| Compound | System | Method | Remark | Result |
|---|---|---|---|---|
| Si2H6(ads) on Ir(211) at a preadsorbed hfac coverage of 1.6 nm⁻² | 1.82 nm² cell, hfac: hexafluoroacetylacetonate | rev-vdW-DF2 | it may split as it lands | longest Si-H bond length in the adsorbate 1.50 Å; r(Si–Si) within the adsorbate 2.35 Å |
| SiH4/NiSi(111) adsorption system (Ni/Si-terminated, 8.6 CO/nm² preadsorbed) | simulation cell of 1.16 nm² in the surface plane | rev-vdW-DF2 | the surface itself rearranges | longest Si-H bond length in the adsorbate 1.50 Å |
| SiH3Cl adsorbed on Si-terminated IrSi(011) (axes b < a < c) precovered with 8.9 Cl per nm² | 1.57 nm² cell | rev-vdW-DF2 | - | longest Si-H bond length in the adsorbate 1.49 Å; internal Si-Cl bond length of the adsorbate 2.08 Å |
| Si2H6 adsorbed on Cl-precovered (9.9 nm⁻²) Si-terminated CoSi2(111) | simulation cell of 1.12 nm² in the surface plane | rev-vdW-DF2 | the surface itself rearranges; the layer has a lower arrangement that the search missed; may include a further rebuilding of the surface | longest Si-H bond length in the adsorbate 1.50 Å; r(Si–Si) within the adsorbate 2.34 Å |